Calculated properties

crystal; symmetry; method; result
AgBaF₅; P1̄, No. 2; r²SCAN; "crystal density 4.47 g cm⁻³; decomposition energy (negative if stable) 31 meV atom⁻¹; atomisation energy per atom 3.82 eV per atom"
RhSeCl; P3̄m1, No. 164; r²SCAN+rVV10; "crystal density 5.90 g cm⁻³; atomisation energy per atom 4.04 eV per atom"